DFT results

When a surface Ge atom (bonded to 3 Ge, and to As of the adsorbate; 0.4 Å below the adsorbate-free surface's top heavy atom) beside reacted AsH3 (split into AsH2 (on Ge) and H (on Ge)) on bare Ge(100), with buckled dimers (p(2×2)) (coverage 0.78 per nm²) is calculated with PBEsol ΔSCF on r2SCAN+rVV10 geometries (remark: its lab check passed, but had no case like this; a 3p hole stands in for the 3d one; other products may be lower), the core-level Ge 3d5/2 binding energy (from the vacuum level of the adsorbate-free surface, calibrated to one measured line) is 33.59 eV and the core-level Ge 3d5/2 binding-energy shift (relative to the substrate's own line) is -0.24 eV.